Calculated properties

Cr diffusion along the (10-12)[1-210] symmetric tilt grain boundary in hcp Ru
functional: r²SCAN
remark: this method missed its lab check
migration energy of the Cr–vacancy pair on Ru sites along [1-210]: 2.38 eV
migration energy of the Cr–vacancy pair on Ru sites along [10-1-1]: 2.55 eV
chromium interstitial or interstitialcy migration barrier in the [1-210] direction: 0.62 eV